DFT results

crystal & symmetry & theory & enthalpy of formation [eV atom⁻¹] \\
\hline
ZrCu4Al8 & I4/mmm & GGA-PBEsol & -0.27 \\